DFT results

crystal; space group; case; theory; remark; result
alpha-SnO; P4/nmm; complex formed by a K-on-Sn substitution and a vacancy on the O sublattice, charge +1, atom: O with 3 Sn at 2.13 to 2.18 Å and 1 K at 2.62 Å, 2.6 Å from the defect; PBEsol ΔSCF on r2SCAN geometries; such values missed their lab check; O 1s core-level shift relative to the perfect crystal -0.12 eV
amorphous Ga-Zn oxide (Ga:Zn = 1:2); -; nearest metal to an H on metal at interstitial H (charge -1); LAK ΔSCF on r2SCAN geometries; "not checked against measurements; a learned potential made the glass; some sites include a lasting rearrangement of the glass; most sites probably have a lower form"; "site-to-site variation (1σ) in the Ga 2p core-level shift across the 7 sites where the atom in question is Ga 0.21 eV; site-to-site variation (1σ) in the Zn 2p core-level shift across the 22 sites where the atom in question is Zn 0.26 eV"
amorphous In-Ga-Zn oxide (In:Ga:Zn = 3:2:1); -; "Zn atom (bonded to 4 O; 3.68 Å from the defect) at interstitial H (charge -1; as a hydroxyl; nearest metals In at 2.6 Å, Ga at 2.6 Å, In at 2.6 Å, In at 2.6 Å and Ga at 2.9 Å)"; r2SCAN; "such values missed their lab check; a learned potential made the glass; it may ionize in a larger cell; metals trap two of the electrons, and in HSE06 such forms are almost never as stable as charge +1"; "⁶⁷Zn quadrupole coupling constant (C_Q) 18.4 MHz; asymmetry ηQ of the quadrupole coupling tensor 0.31"
(111) crystal plane of beta-phase PbF2, as a surface; -; reaction PbH* + F* + H2(g) → PbH2* + HF(g) at a top Pb atom (originally bonded to 7 F), 1.35 nm² cell; ωB97M-V//r2SCAN+rVV10; "not checked against measurements; a state may be metastable; may include a rearrangement of the surface"; reaction energy of the ligand's uptake 1.51 eV
diffusion of the Ni self-interstitial along the coincidence interface of Si-terminated NiSi2(111) with O-terminated α-quartz SiO2(0001); -; matched at 7:4 surface cells, rotated by 19.1°, SiO2 strained by 2.4% and 2.4%; RPBE; "the same calculation in r2SCAN missed its lab check; an idealized interface"; "migration barrier along [-101] 1.72 eV; migration barrier along [1-21] 1.72 eV"
amorphous In-Ga mixed oxide with a molar In-to-Ga ratio of 1:5; -; "Ga atom (neighbours O at 1.86, 1.89 and 1.90 Å; H at 1.54 Å; nearest metal Ga at 3.09 Å; 1.54 Å from the defect) at an O vacancy holding one H (charge -1; as H on metal; the missing O was bonded to 3 Ga; nearest metals Ga at 1.7 Å, Ga at 1.8 Å, Ga at 2.2 Å, In at 3.2 Å and Ga at 3.4 Å)"; r2SCAN; "not checked against measurements; a learned potential made the glass; metals trap two of the electrons, and in HSE06 such forms are almost never as stable as charge +1; without the cell's charged background, about 0.2 eV higher per unit of positive charge; with the core hole its sign may differ"; "initial-state Ga 1s core-level shift (CLS) from the mean Ga binding energy in the defect-free film 0.38 eV; Ga 1s binding energy shift without final-state effects, relative to the same atom in the absence of the defect 0.53 eV"
an O vacancy near the interface of orthorhombic HfO2(100) on amorphous SiO2; -; 0.6 Å into the amorphous SiO2 from interface 1, at a site bonded to 1 Hf + 1 Si; TASK; "one site in one model; a metastable level in HSE06; the same calculation in HSE06 missed its lab check"; "CTL (+2/+1) relative to the o-HfO2 VBM 4.05 eV; CTL (+1/0) relative to the o-HfO2 VBM 2.20 eV; CTL (0/-1) relative to the o-HfO2 VBM 5.22 eV"
tetragonal (P42/nmc) Hf0.25Zr0.75O2 with La on 6.25% of the cation sites and compensating vacancies on 1.56% of the O sites; -; stress-free, one quasi-random Zr23Hf7La2O63 cell; LDA; not checked against measurements; "shortest edge length of the pseudo-cubic unit cell 5.062 Å; intermediate pseudocubic lattice parameter 5.067 Å; length of the longest pseudocubic cell edge 5.131 Å"
aqueous cleavage of the Hf-O bond of Hf(OH)3-OAl(OH)2(H2O) (a cluster model of doped or mixed HfO2) by F⁻; -; 3 further explicit waters, etchant at 1 mol/L, a path on which the metal first binds the new group; PBE0-D3(BJ)/SMD//B3LYP-D4; "this method missed its lab check; the change with temperature is unreliable; the metal has fewer neighbors than in many solids, so may react far more easily than its film; the metal may hold too few waters; ωB97M-V's barriers on metals are below measured ones; forms with a further bridge, which can be much lower, were left out"; log10(k_Eyring/s⁻¹) per bond at 80 °C with 1 mol/L etchant 4.7
α-cristobalite SiO2(101) with 4.9 single silanols per nm²; -; "O atom (in C9H17N2O3Ti; bonded to O and C; accepting an H bond from O) of the adsorbed product of the step O-Ti(C5H5)(NMe2)2* + O3 → O-Ti(NMe2)2(C5H5O3)* (earlier: TiCp(NMe2)3 binds at O-H and loses NMe2 as HNMe2), coverage 0.61 per nm²"; r2SCAN ΔSCF on r2SCAN+rVV10 geometries; "its lab check passed, but had no case like this; the product may have lower forms; less sure, as electrons probably drifted into a level that the hole pulls down"; "O 1s binding energy (referenced to the vacuum level of the adsorbate-free surface, calibrated to one measured line) 539.56 eV; O 1s core-level shift with respect to the substrate line 1.59 eV; screening component of the substrate-referenced oxygen 1s binding-energy shift -0.68 eV"
bare bixbyite Y2O3(111); -; reaction Y(CF3COO)2* + CF3COOH(g) → Y(CF3COO)3* + H* (on O) at a top Y atom (originally bonded to 5 O), 1.94 nm² cell; ωB97M-V//r2SCAN+rVV10; "not checked against measurements; a state may be metastable"; reaction energy of the ligand's uptake -2.48 eV
antipolar orthorhombic (Pbca) HfO2 with La on 6.25% of the cation sites and compensating vacancies on 1.56% of the O sites; -; clamped to the polar phase's (001) plane at 0% biaxial strain, in its own lowest orientation, one quasi-random Hf30La2O63 cell; PBEsol; not checked against measurements; "shortest edge length of the pseudo-cubic unit cell 5.044 Å; intermediate pseudocubic lattice parameter 5.078 Å; length of the longest pseudocubic cell edge 5.259 Å"